Within hybrid DFT (HSE06), an ordered GaP0.5Sb0.5(100) slab [Pmn2_1] (slab thickness = 8.3 Å) is found to have a theoretical direct gap Eg,dir of 2.215 eV.
Within HSE06@PBE, a Mg2PCl(11-20) slab [P3m1] (slab thickness = 4.0 Å) is found to have a theoretical direct gap Eg,dir of 2.982 eV.
A neutral sulfur-site vacancy (VS) in BaNCSCl [P2_1/m] (30-atom supercell) was studied in DFT (PBEsol), where its average displacement of first-nearest-neighbor atoms away from the defect site equals -0.226 Å and its maximum atomic displacement in the host lattice equals 0.672 Å.
Within DFT (r2SCAN), magnesium on the indium site (MgIn) (next to 1 As and 3 Sb) in In2AlAsSb2 [P3m1] ((0001) biaxial strain ε∥ = +2% (ordered-cell indexing), 1 of 8 sublattice sites) (remark: doubtful: it includes the strain energy of another functional's geometry) is found to have an energy of substitution of 0.2 eV.